DFT results

DFT-r2SCAN run on amorphous Hf0.6Si0.4O1.22N0.52 on monolayer WSe2 (remark: a learned potential made the glass; this method failed its lab check) finished: insulator density = 6.649 g/cm³, ion-clamped dielectric constant of the insulator = 3.990
DFT-r2SCAN run on amorphous Ti0.4Hf0.6O2/4H-SiC gate stack (remark: a learned potential made the glass) finished: insulator density = 6.734 g/cm³, ion-clamped dielectric constant of the insulator = 4.366
DFT-r2SCAN run on amorphous La0.6Be0.4O1.3 on GaSb (remark: a learned potential made the glass; this method failed its lab check) finished: insulator density = 5.557 g/cm³, ion-clamped dielectric constant of the insulator = 3.908
DFT-r2SCAN run on amorphous Ga0.9Hf0.1O1.55/InP gate stack (remark: a learned potential made the glass; this method failed its lab check) finished: insulator density = 5.548 g/cm³, ion-clamped dielectric constant of the insulator = 3.504
DFT-r2SCAN run on amorphous Si0.9Al0.1O1.67N0.19/InP gate stack (remark: a learned potential made the glass; this method failed its lab check) finished: insulator density = 2.316 g/cm³, ion-clamped dielectric constant of the insulator = 2.297
DFT-r2SCAN run on amorphous Si0.2Hf0.8O2/Si3Ge gate stack (remark: a learned potential made the glass; this method failed its lab check) finished: insulator density = 7.285 g/cm³, ion-clamped dielectric constant of the insulator = 3.510
DFT-r2SCAN run on amorphous B0.8Si0.2O1.6/SiGe gate stack (remark: a learned potential made the glass; this method failed its lab check) finished: insulator density = 1.681 g/cm³, ion-clamped dielectric constant of the insulator = 1.969
DFT-r2SCAN run on amorphous Si0.6La0.4O1.8 on Ge (remark: a learned potential made the glass; this method failed its lab check) finished: insulator density = 4.076 g/cm³, ion-clamped dielectric constant of the insulator = 2.962
DFT-r2SCAN run on amorphous La0.8Ba0.2O1.4/SiGe gate stack (remark: a learned potential made the glass; this method failed its lab check) finished: insulator density = 5.577 g/cm³, ion-clamped dielectric constant of the insulator = 3.886
DFT-r2SCAN run on amorphous Dy0.7Hf0.3O1.2N0.3/GaN gate stack (remark: a learned potential made the glass) finished: insulator density = 8.447 g/cm³, ion-clamped dielectric constant of the insulator = 4.355
DFT-r2SCAN run on amorphous Si0.9La0.1O1.67N0.19/4H-SiC gate stack (remark: a learned potential made the glass) finished: insulator density = 2.701 g/cm³, ion-clamped dielectric constant of the insulator = 2.438
DFT-r2SCAN run on amorphous La0.7Ta0.3O1.8/InP gate stack (remark: a learned potential made the glass; this method failed its lab check) finished: insulator density = 6.672 g/cm³, ion-clamped dielectric constant of the insulator = 4.055